Calculated properties

compound	symmetry	system	functional	remark	surface energy [J/m²]
AlSiP3(001) surface	Pnma, orthorhombic	-	DFT (r2SCAN)	-	0.75
MgB4(210) surface	Pnma, orthorhombic	-	r2SCAN+rVV10	-	2.02
Ba2H2O	Ibam	(010) surface	DFT (r2SCAN)	-	0.51
Tc2PdPt8	C2/m	(100) surface	DFT (r2SCAN)	-	1.92
KVO2(TeO4)·H2O(001) surface	P21/c, monoclinic	-	DFT (r2SCAN)	-	0.28
CdSb4Te7(10-12) surface	P-3m1, trigonal	-	r2SCAN+D4	-	0.37
SnTe2	P-3m1	(01-12) surface	DFT (r2SCAN)	-	0.17
YMg2In3(110) surface	Cmmm, orthorhombic	-	DFT (r2SCAN)	-	0.79
MgTi3Co4	R-3m	(0001) surface	DFT (r2SCAN)	-	2.12
Cr2P4O13(100) surface	P21/c, monoclinic	-	r2SCAN+U	-	0.87
Ba3Cu4As4	C2/m	(60-1) surface	DFT (r2SCAN)	-	0.68
Sr2SbCl(101) surface	I41/amd, tetragonal	-	DFT (r2SCAN)	-	0.41
Mg3In2Se6	C2/m	(11-1) surface	DFT (r2SCAN)	-	0.34
Hf6NiSb2(10-10) surface	P-62m, hexagonal	spin-paired calculation	DFT (r2SCAN)	-	1.74
LuCo3Be2(11-20) surface	P6/mmm, hexagonal	-	DFT (PBEsol)	-	2.53
Zn2SnGeP4	I-4	(213) surface	DFT (r2SCAN)	may be polar	0.99
Ta2Be(312) surface	I4/mcm, tetragonal	-	DFT (r2SCAN)	-	3.05
cubic BAs(210) surface	F-43m, cubic	-	r2SCAN+rVV10	may be polar	2.05
TaMn(211) surface	Pm-3m, cubic	spin-paired calculation	DFT (r2SCAN)	-	3.59
Sc3TaRu4(314) surface	I4/mmm, tetragonal	-	DFT (r2SCAN)	-	2.48
Mg4CdSe5(310) surface	Cmc21, orthorhombic	-	DFT (r2SCAN)	-	0.48
YFe5B2(112) surface	P4/mmm, tetragonal	-	DFT (r2SCAN)	-	1.07
GaC3NH12(10-11) surface	R3m, rhombohedral	-	r2SCAN+rVV10	-	0.22
Hf3GaN	Cmcm	(130) surface	DFT (r2SCAN)	-	1.85